{"compound": "BeZnIBr3", "space_group": "P1", "method": "r2SCAN+D3(BJ)", "ω_max(Γ) of the simulation cell [1/cm]": 487.0, "E_mix (ref. BeZnI4 and BeZnBr4, both I222) [meV/atom]": 3.565}
{"compound": "CsAlC2S5O", "space_group": "P1", "method": "HSE06", "ω_max(Γ) of the simulation cell [1/cm]": 1384, "E_mix (ref. CsAlC2O6 and CsAlC2S6, both R-3) [meV/atom]": 41.50}
{"compound": "CsRb3Ni2O4", "space_group": "Amm2", "method": "r2SCAN", "ω_max(Γ) of the simulation cell [1/cm]": 848.7, "maximum spin magnetic moment on a single atom [μ_B]": 1.317, "E_mix (ref. Cs2NiO2 and Rb2NiO2, both I4/mmm) [meV/atom]": 7.932}
{"compound": "CsTlCu2Br4", "space_group": "I222", "method": "PET-OMAD-S (machine-learned potential)", "ω_max(Γ) of the simulation cell [1/cm]": 307.4}
{"compound": "Al3InN4", "space_group": "P-43m", "method": "r2SCAN+D4", "ω_max(Γ) of the simulation cell [1/cm]": 708.2, "E_mix (ref. AlN and InN, both F-43m) [meV/atom]": 59.06}
{"compound": "SrLa2F8", "space_group": "C2/m", "method": "r2SCAN", "ω_max(Γ) of the simulation cell [1/cm]": 420.6}
{"compound": "Be3ZnSe4", "space_group": "P-43m", "method": "PBEsol", "ω_max(Γ) of the simulation cell [1/cm]": 554.3, "E_mix (ref. ZnSe and BeSe, both F-43m) [meV/atom]": 23.21}
{"compound": "ZrTiNbGa", "space_group": "Cmm2", "method": "PET-OMAD-S (machine-learned potential)", "ω_max(Γ) of the simulation cell [1/cm]": 240.3}